First-principles data

Compound  Symmetry  System  Method  Remark  Work function [eV]
NbO4W  -  (100)-oriented film, about 10 Å thick ({110} on the underlying tetragonal axes), with S for the outermost O  DFT (r2SCAN)  -  4.99
AlGeY  Cmcm  (010) surface, 10.3 Å film  DFT (PBE)  -  2.45
GeTe  -  (100) film, about 12 Å thick, with Pb for the outermost Ge  DFT (LDA)  -  5.46
rammelsbergite (nickel diarsenide)  Pnnm  (010) surface, 5.8 Å film  DFT (r2SCAN)  -  4.75
CoPW  Pnma  (010) surface, 7.4 Å film  DFT (PBEsol)  -  4.91
CuNiTe2  -  (10-10) film, about 7 Å thick  DFT (PBE)  -  4.70
iron  -  (110)-oriented film, about 10 Å thick, with Ru for the outermost Fe  DFT (PBEsol)  -  5.30
tetra-auricupride (AuCu)  -  (110) surface, 10.0 Å film  RPBE  -  4.26
CuNiO4  Imma  (110) surface, 4.0 Å film  DFT (PBEsol)  -  6.78
As2Na2Pd  Cmcm  (100) surface, 12.0 Å film  DFT (PBEsol)  -  3.07
zinc oxide  -  (110)-oriented film, about 9 Å thick, with Ni for the outermost Zn  DFT (LDA)  -  5.73
GaPt  -  (001)-oriented film, about 8 Å thick, with Al for the outermost Pt  DFT (r2SCAN)  doubtful  4.16